DFT results

the aqueous cleavage of the Ge-N bond of Ge(OH)3-NHGeH3 (a cluster model of germanium oxynitride) by HCl, 3 further explicit waters, etchant at 1 mol/L, its parts already together, associative path
functional: LC-ωPBE-D3(BJ)/SMD//B3LYP-D4
remark: this method missed its lab check
Gibbs energy of the reactant complex relative to the separated reactants (25 °C): -28.0 kJ/mol
Gibbs energy of the first transition state relative to the separated reactants (Ge-Cl forms, 25 °C): -16.7 kJ/mol
Gibbs energy of the intermediate relative to the separated reactants (adduct, 25 °C): -28.1 kJ/mol
Gibbs energy of the second transition state relative to the separated reactants (Ge-N breaks, 25 °C): 11.1 kJ/mol
Gibbs energy of the product complex relative to the separated reactants (25 °C): -32.0 kJ/mol

In-Sb bond oxidation in an aqueous medium with Br₂ as the oxidizing agent (InSb represented by an In(OH)₂(H₂O)-SbH₂ cluster), 3 further explicit waters, etchant at 1 mol/L
functional: PBE0-D3(BJ)/SMD//B3LYP-D4
remark: this method missed its lab check; includes the metal's uptake of water; the metal may hold too few waters
Gibbs energy of the reactant complex relative to the separated reactants (25 °C): -13.0 kJ/mol
Gibbs energy of the product complex relative to the separated reactants (25 °C): -265.6 kJ/mol

scission of the Si-N bond of Si(NH₂)₂(OH)-N(SiH₃)₂ (a Si3N4 model cluster) by HF₂⁻ in aqueous solution, plus 3 explicit H2O, etchant conc. 1 M, proceeding associatively
functional: LC-ωPBE-D3(BJ)/SMD//B3LYP-D4
remark: this method missed its lab check
Gibbs energy of the reactant complex relative to the separated reactants (25 °C): 15.4 kJ/mol
Gibbs energy of the first transition state relative to the separated reactants (Si-F forms, 25 °C): 38.5 kJ/mol
Gibbs energy of the first intermediate relative to the separated reactants (adduct, 25 °C): -13.7 kJ/mol
Gibbs energy of the second intermediate relative to the separated reactants (adduct, 25 °C): 29.3 kJ/mol
Gibbs energy of the third transition state relative to the separated reactants (H transfer, 25 °C): 45.3 kJ/mol
Gibbs energy of the third intermediate relative to the separated reactants (adduct, 25 °C): 38.3 kJ/mol

the aqueous oxidation of the Si-H bond of Si(OH)-H on an edge of a ten-atom cage cut from silicon and capped with H, as on a (100) face (a cluster model of silicon) by peracetic acid, 3 further explicit waters, etchant at 1 mol/L, multistep oxidation
functional: PBE0-D3(BJ)/SMD//B3LYP-D4
remark: this method missed its lab check
Gibbs energy of the reactant complex relative to the separated reactants (25 °C): 11.3 kJ/mol
Gibbs energy of the first transition state relative to the separated reactants (Si-O forms and 3 H transfers, 25 °C): 70.7 kJ/mol
Gibbs energy of the intermediate relative to the separated reactants (adduct, 25 °C): 45.7 kJ/mol
Gibbs energy of the second transition state relative to the separated reactants (H-O forms, Si-H breaks, O-O breaks and 3 H transfers, 25 °C): 82.7 kJ/mol
Gibbs energy of the product complex relative to the separated reactants (25 °C): -421.2 kJ/mol

aqueous cleavage of the Si-C bond of Si(OH)2-CH2 in the ring Si(OH)2CH2(SiH2CH2)2 (a cluster model of SiC or SiCO) by F⁻, plus 3 explicit H2O, etchant conc. 1 M, proceeding associatively
functional: PBE0-D3(BJ)/SMD//B3LYP-D4
remark: this method missed its lab check
Gibbs energy of the reactant complex relative to the separated reactants (25 °C): 20.9 kJ/mol
Gibbs energy of the first transition state relative to the separated reactants (Si-F forms, 25 °C): 75.1 kJ/mol
Gibbs energy of the intermediate relative to the separated reactants (adduct, 25 °C): 65.3 kJ/mol
Gibbs energy of the second transition state relative to the separated reactants (Si-C breaks and H transfer, 25 °C): 147.4 kJ/mol
Gibbs energy of the product complex relative to the separated reactants (25 °C): -46.2 kJ/mol

scission of the Si-N bond of Si(NHSiH₃)(OH)₂-NHSiH₃ (a Si3N4 model cluster) by OH⁻ in aqueous solution, plus 3 explicit H2O, etchant conc. 1 M, proceeding associatively
functional: r2SCAN-D4/SMD//B3LYP-D4
remark: this method missed its lab check
Gibbs energy of the reactant complex relative to the separated reactants (25 °C): -17.4 kJ/mol
Gibbs energy of the first transition state relative to the separated reactants (Si-O forms, 25 °C): 47.4 kJ/mol
Gibbs energy of the first intermediate relative to the separated reactants (adduct, 25 °C): 15.7 kJ/mol
Gibbs energy of the second transition state relative to the separated reactants (H transfer, 25 °C): 37.6 kJ/mol
Gibbs energy of the second intermediate relative to the separated reactants (adduct, 25 °C): 29.3 kJ/mol
Gibbs energy of the third transition state relative to the separated reactants (Si-N breaks and H transfer, 25 °C): 29.8 kJ/mol

the aqueous cleavage of the Si-N bond of Si(OSi(OH)3)(OH)2-NHSiH3 (a cluster model of nitride with silica on it) by HF with H3O⁺, 3 further explicit waters, etchant at 1 mol/L, its parts already together, associative path
functional: PBE0-D3(BJ)/SMD//B3LYP-D4
remark: this method missed its lab check
Gibbs energy of the reactant complex relative to the separated reactants (25 °C): 10.4 kJ/mol
Gibbs energy of the first transition state relative to the separated reactants (Si-F forms, 25 °C): 28.7 kJ/mol
Gibbs energy of the intermediate relative to the separated reactants (adduct, 25 °C): -18.5 kJ/mol
Gibbs energy of the second transition state relative to the separated reactants (Si-N breaks, 25 °C): 0.8 kJ/mol
Gibbs energy of the product complex relative to the separated reactants (25 °C): -73.0 kJ/mol

the aqueous cleavage of the Si-Cl bond of Si(OSiH3)(OH)2-Cl (a cluster model of SiO2 with leftover Cl) by acid hydrolysis with H3O⁺, 3 further explicit waters, etchant at 1 mol/L, associative path
functional: r2SCAN-D4/SMD//B3LYP-D4
remark: this method missed its lab check; probably too high, as the hydronium must stay beside the bond
Gibbs energy of the reactant complex relative to the separated reactants (25 °C): 26.0 kJ/mol
Gibbs energy of the first transition state relative to the separated reactants (Si-O forms, 25 °C): 60.8 kJ/mol
Gibbs energy of the intermediate relative to the separated reactants (adduct, 25 °C): 55.7 kJ/mol
Gibbs energy of the second transition state relative to the separated reactants (Si-Cl breaks and H transfer, 25 °C): 53.8 kJ/mol
Gibbs energy of the product complex relative to the separated reactants (25 °C): 21.6 kJ/mol

the aqueous cleavage of the Si-N bond of Si(OH)3-NH2 (a cluster model of silicon nitride) by acid hydrolysis with H3O⁺, no further explicit waters, etchant at 1 mol/L, associative path
functional: LC-ωPBE-D3(BJ)/SMD//B3LYP-D4
remark: this method missed its lab check; with so few waters the separated reactants lie too high, so the etchant seems too reactive
Gibbs energy of the reactant complex relative to the separated reactants (25 °C): -70.2 kJ/mol
Gibbs energy of the first transition state relative to the separated reactants (Si-O forms, 25 °C): -64.1 kJ/mol
Gibbs energy of the intermediate relative to the separated reactants (adduct, 25 °C): -66.6 kJ/mol
Gibbs energy of the second transition state relative to the separated reactants (Si-N breaks and H transfer, 25 °C): 6.7 kJ/mol
Gibbs energy of the product complex relative to the separated reactants (25 °C): -137.1 kJ/mol

aqueous cleavage of the Si-O bond of Si(OH)-O at a corner of the prism Si6O9, on the edge between its two triangles, whose other corners bear H (a cluster model of SiO2) by OH⁻, plus 3 explicit H2O, etchant conc. 1 M, proceeding associatively
functional: ωB97M-V/C-PCM//B3LYP-D4
remark: this method missed its lab check
Gibbs energy of the reactant complex relative to the separated reactants (25 °C): -29.7 kJ/mol
Gibbs energy of the first transition state relative to the separated reactants (Si-O forms and H transfer, 25 °C): 34.0 kJ/mol
Gibbs energy of the intermediate relative to the separated reactants (adduct, 25 °C): -14.2 kJ/mol
Gibbs energy of the second transition state relative to the separated reactants (Si-O breaks, 25 °C): 19.4 kJ/mol
Gibbs energy of the product complex relative to the separated reactants (25 °C): -37.7 kJ/mol

Al silicate Al-O bond cleavage by HBr (Al(OH)₂(H₂O)-OSi(OH)₃ cluster, water as solvent), with 3 extra waters treated explicitly, 1 mol L⁻¹ preassembled etchant, metal first coordinates the incoming group
functional: ωB97M-V/SMD//B3LYP-D4
remark: this method missed its lab check; includes the metal's uptake of water; the metal may hold too few waters; forms with a further bridge, which can be much lower, were left out
Gibbs energy of the reactant complex relative to the separated reactants (25 °C): -34.3 kJ/mol
Gibbs energy of the first transition state relative to the separated reactants (Al-Br forms and 3 H transfers, 25 °C): 12.4 kJ/mol
Gibbs energy of the intermediate relative to the separated reactants (with the bond whole and a new group other than water on the metal, 25 °C): 12.3 kJ/mol
Gibbs energy of the second transition state relative to the separated reactants (Al-O breaks, 25 °C): 25.9 kJ/mol
Gibbs energy of the product complex relative to the separated reactants (25 °C): 6.7 kJ/mol

aqueous cleavage of the Si-O bond of Si(CH3)2-O in the ring Si(CH3)2O(SiH2O)2 (a cluster model of a low-k organosilicate) by acid hydrolysis with H3O⁺, 3 more waters included explicitly, 1 mol dm⁻³ etchant, proceeds directly with no adduct
functional: LC-ωPBE-D3(BJ)/SMD//B3LYP-D4
remark: this method missed its lab check; probably too high, as the hydronium must stay beside the bond
Gibbs energy of the reactant complex relative to the separated reactants (25 °C): 33.5 kJ/mol
Gibbs energy of the transition state relative to the separated reactants (Si-O forms, Si-O breaks and 2 H transfers, 25 °C): 103.5 kJ/mol
Gibbs energy of the product complex relative to the separated reactants (25 °C): 42.9 kJ/mol

cleavage of the Si–N bond by aqueous OH⁻ in the Si(OH)₃-N(CH₃)₂ cluster model of SiCN, plus 3 explicit H2O, etchant conc. 1 M, proceeding associatively
functional: ωB97M-V/C-PCM//B3LYP-D4
remark: this method missed its lab check
Gibbs energy of the reactant complex relative to the separated reactants (25 °C): 1.8 kJ/mol
Gibbs energy of the first transition state relative to the separated reactants (Si-O forms and 2 H transfers, 25 °C): 42.2 kJ/mol
Gibbs energy of the intermediate relative to the separated reactants (adduct, 25 °C): -16.9 kJ/mol
Gibbs energy of the second transition state relative to the separated reactants (Si-N breaks, 25 °C): -17.1 kJ/mol
Gibbs energy of the product complex relative to the separated reactants (25 °C): -55.9 kJ/mol

Si-H cleavage reaction between F⁻(aq) and the Si(GeH₃)₂(OH)-H cluster model of SiGe, plus 3 explicit H2O, etchant conc. 1 M, proceeding associatively
functional: PBE0-D3(BJ)/SMD//B3LYP-D4
remark: this method missed its lab check
Gibbs energy of the reactant complex relative to the separated reactants (25 °C): 16.0 kJ/mol
Gibbs energy of the first transition state relative to the separated reactants (Si-F forms, 25 °C): 43.6 kJ/mol
Gibbs energy of the first intermediate relative to the separated reactants (adduct, 25 °C): 32.3 kJ/mol
Gibbs energy of the second intermediate relative to the separated reactants (with the bond broken and a new group on the center, 25 °C): 85.1 kJ/mol
Gibbs energy of the product complex relative to the separated reactants (25 °C): -36.8 kJ/mol

Si-Cl bond scission (SiO₂ with Cl residue, cluster model: Si(OSiH₃)(OH)₂-Cl, etchant: OH⁻, solvent: water), 3 more waters included explicitly, 1 mol dm⁻³ etchant, proceeds directly with no adduct
functional: LC-ωPBE-D3(BJ)/SMD//B3LYP-D4
remark: this method missed its lab check
Gibbs energy of the reactant complex relative to the separated reactants (25 °C): -23.5 kJ/mol
Gibbs energy of the transition state relative to the separated reactants (Si-O forms and Si-Cl breaks, 25 °C): 26.4 kJ/mol
Gibbs energy of the product complex relative to the separated reactants (25 °C): -107.1 kJ/mol

Si–C bond cleavage in the SiC or SiCO cluster model Si(OH)₃-CH₂SiH₃ by HF in aqueous solution, 1 further explicit water, etchant at 1 mol/L, dissociative path
functional: DLPNO-CCSD(T)/CBS//B3LYP-D4 plus ωB97M-V/SMD solvation
remark: this method missed its lab check
Gibbs energy of the reactant complex relative to the separated reactants (25 °C): 24.4 kJ/mol
Gibbs energy of the first transition state relative to the separated reactants (Si-C breaks and 2 H transfers, 25 °C): 175.3 kJ/mol
Gibbs energy of the intermediate relative to the separated reactants (with the bond broken and nothing in its place, 25 °C): 133.5 kJ/mol
Gibbs energy of the second transition state relative to the separated reactants (Si-F forms and 2 H transfers, 25 °C): 159.2 kJ/mol
Gibbs energy of the product complex relative to the separated reactants (25 °C): -82.1 kJ/mol

aqueous cleavage of the Ge-N bond of Ge(OH)3-NHGeH3 (a cluster model of germanium oxynitride) by HF2⁻, plus 3 explicit H2O, etchant conc. 1 M, proceeding associatively
functional: ωB97M-V/C-PCM//B3LYP-D4
remark: this method missed its lab check
Gibbs energy of the reactant complex relative to the separated reactants (25 °C): 25.8 kJ/mol
Gibbs energy of the first transition state relative to the separated reactants (Ge-F forms, 25 °C): 34.7 kJ/mol
Gibbs energy of the first intermediate relative to the separated reactants (adduct, 25 °C): -9.9 kJ/mol
Gibbs energy of the second transition state relative to the separated reactants (Ge-F forms, 25 °C): 16.0 kJ/mol
Gibbs energy of the second intermediate relative to the separated reactants (adduct, 25 °C): -16.2 kJ/mol
Gibbs energy of the third transition state relative to the separated reactants (Ge-N breaks, 25 °C): 9.6 kJ/mol

aqueous cleavage of the Si-O bond of Si(CH2SiH3)(OH)2-OSiH3 (a cluster model of a low-k film or a silane's monolayer) by OH⁻, plus 3 explicit H2O, etchant conc. 1 M, proceeding associatively
functional: ωB97M-V/SMD//B3LYP-D4
remark: this method missed its lab check
Gibbs energy of the reactant complex relative to the separated reactants (25 °C): -17.7 kJ/mol
Gibbs energy of the first transition state relative to the separated reactants (Si-O forms, 25 °C): 46.1 kJ/mol
Gibbs energy of the intermediate relative to the separated reactants (adduct, 25 °C): 22.1 kJ/mol
Gibbs energy of the second transition state relative to the separated reactants (Si-O breaks, 25 °C): 34.8 kJ/mol
Gibbs energy of the product complex relative to the separated reactants (25 °C): -10.0 kJ/mol

the aqueous cleavage of the Si-N bond of Si(NH2)3-NHBH2 (a cluster model of SiBN) by acid hydrolysis with H3O⁺, 3 further explicit waters, etchant at 1 mol/L, associative path
functional: LC-ωPBE-D3(BJ)/SMD//B3LYP-D4
remark: this method missed its lab check
Gibbs energy of the reactant complex relative to the separated reactants (25 °C): -20.4 kJ/mol
Gibbs energy of the first transition state relative to the separated reactants (Si-O forms, 25 °C): 0.1 kJ/mol
Gibbs energy of the first intermediate relative to the separated reactants (adduct, 25 °C): -30.5 kJ/mol
Gibbs energy of the second transition state relative to the separated reactants (3 H transfers, 25 °C): -7.7 kJ/mol
Gibbs energy of the second intermediate relative to the separated reactants (adduct, 25 °C): -81.5 kJ/mol
Gibbs energy of the third transition state relative to the separated reactants (Si-O forms and 2 H transfers, 25 °C): -24.4 kJ/mol

aqueous cleavage of the Sn-O bond of Sn(OH)3-OZn(OH)(H2O)2 (a cluster model of an oxide of In, Ga, Zn or Sn, such as IGZO or ITO) by HCl, with 3 extra waters treated explicitly, 1 mol L⁻¹ preassembled etchant, metal first coordinates the incoming group
functional: PBE0-D3(BJ)/SMD//B3LYP-D4
remark: this method missed its lab check; includes the metal's uptake of water; the metal may hold too few waters; forms with a further bridge, which can be much lower, were left out
Gibbs energy of the reactant complex relative to the separated reactants (25 °C): -122.6 kJ/mol
Gibbs energy of the first transition state relative to the separated reactants (Sn-Cl forms, 25 °C): -92.9 kJ/mol
Gibbs energy of the intermediate relative to the separated reactants (with the bond whole and a new group other than water on the metal, 25 °C): -137.3 kJ/mol
Gibbs energy of the second transition state relative to the separated reactants (Sn-O breaks, 25 °C): -78.6 kJ/mol
Gibbs energy of the product complex relative to the separated reactants (25 °C): -112.7 kJ/mol

the aqueous oxidation of the Ge-Sn bond of GeH2(OH)-SnH3 (a cluster model of GeSn) by peracetic acid, 3 further explicit waters, etchant at 1 mol/L, one-step oxidation
functional: PBE0-D3(BJ)/SMD//B3LYP-D4
remark: this method missed its lab check
Gibbs energy of the reactant complex relative to the separated reactants (25 °C): 13.4 kJ/mol
Gibbs energy of the transition state relative to the separated reactants (Ge-O forms, Sn-O forms, Ge-Sn breaks and O-O breaks, 25 °C): 102.4 kJ/mol
Gibbs energy of the product complex relative to the separated reactants (25 °C): -353.0 kJ/mol

aqueous cleavage of the Si-Si bond of SiH-Si at a corner of a ten-atom cage cut from silicon and capped with H, as on a (111) face (a cluster model of silicon) by water, extra explicit H2O: 3, medium: pure water, mechanism: associative
functional: ωB97M-V/C-PCM//B3LYP-D4
remark: this method missed its lab check
Gibbs energy of the reactant complex relative to the separated reactants (25 °C): 29.8 kJ/mol
Gibbs energy of the first intermediate relative to the separated reactants (adduct, 25 °C): 129.9 kJ/mol
Gibbs energy of the second transition state relative to the separated reactants (Si-Si breaks, 25 °C): 151.5 kJ/mol
Gibbs energy of the second intermediate relative to the separated reactants (with the bond broken and a new group on the center, 25 °C): 143.9 kJ/mol
Gibbs energy of the product complex relative to the separated reactants (25 °C): -17.5 kJ/mol

hydrolysis of the Si-Si bond in SiH(SiH₃)₂-SiH₃ (a cluster model of silicon) in aqueous solution, extra explicit H2O: 3, medium: pure water, mechanism: direct with no adduct
functional: PBE0-D3(BJ)/SMD//B3LYP-D4
remark: this method missed its lab check
Gibbs energy of the reactant complex relative to the separated reactants (25 °C): 21.2 kJ/mol
Gibbs energy of the first transition state relative to the separated reactants (Si-O forms, Si-Si breaks and H transfer, 25 °C): 137.1 kJ/mol
Gibbs energy of the intermediate relative to the separated reactants (with the bond broken and a new group on the center, 25 °C): 128.1 kJ/mol
Gibbs energy of the product complex relative to the separated reactants (25 °C): -13.1 kJ/mol

the aqueous cleavage of the Si-Si bond of SiH2-SiH2 in the ring SiH2(SiH2)5 (a cluster model of amorphous silicon) by OH⁻, 3 further explicit waters, etchant at 1 mol/L, associative path
functional: r2SCAN-D4/SMD//B3LYP-D4
remark: this method missed its lab check
Gibbs energy of the reactant complex relative to the separated reactants (25 °C): 29.0 kJ/mol
Gibbs energy of the first transition state relative to the separated reactants (Si-O forms, 25 °C): 50.9 kJ/mol
Gibbs energy of the first intermediate relative to the separated reactants (adduct, 25 °C): 31.8 kJ/mol
Gibbs energy of the second transition state relative to the separated reactants (Si-Si breaks, 25 °C): 53.0 kJ/mol
Gibbs energy of the second intermediate relative to the separated reactants (with the bond broken and a new group on the center, 25 °C): 28.6 kJ/mol
Gibbs energy of the third transition state relative to the separated reactants (H transfer, 25 °C): 24.6 kJ/mol